HSE06 hybrid DFT run on NaHCN2 [Pbcm] finished: calculated widest gap in the density of states around EF = 5.572 eV, calculated HOMO-LUMO gap = 5.572 eV
GGA-PBEsol run on (112̄0)-oriented trigonal BaGaGeH surface [#156], 10.8 Å thick layer finished: calculated energy gap = 0.41 eV
GGA-PBEsol run on (112̄0)-oriented rhombohedral CaLaPTe surface [#160], 19.5 Å thick layer finished: surface energy γ = 0.95 J/m²
r2SCAN meta-GGA run on monoclinic Zr₇C₃N₄ [#12], neutral N self-interstitial, 42-atom supercell finished: DOS near EF (about ±0.4 eV) = 0.248 states/eV per atom